(01-12) GaF$_{3}$ at the fivefold site, reaction Ga* + 3 F* + 3 H2(g) → Ga vacancy + GaH3(g) + 3 HF(g) at a top Ga atom (originally bonded to 5 F), 2.01 nm² cell by RPBE//r2SCAN+rVV10 (remark: r2SCAN+rVV10 missed its lab check on which materials etch) -> energy of the overall reaction per atom removed 3.93 eV
the gas-phase silylation Cu(acac)2 + SiHCl3 → Cu(SiCl3)(acac) + Hacac, Hacac: acetylacetone (enol), acac: acetylacetonate by ωB97M-V//ωB97X-D3(BJ) -> ratio of the Eckart tunneling-corrected to the uncorrected rate constant for the highest TS at 100 °C 3.3, ratio of the Eckart tunneling-corrected to the uncorrected rate constant for the highest TS at 200 °C 2.1, ratio of the Eckart tunneling-corrected to the uncorrected rate constant for the highest TS at 300 °C 1.6, ratio of the Eckart tunneling-corrected to the uncorrected rate constant for the highest TS at 400 °C 1.4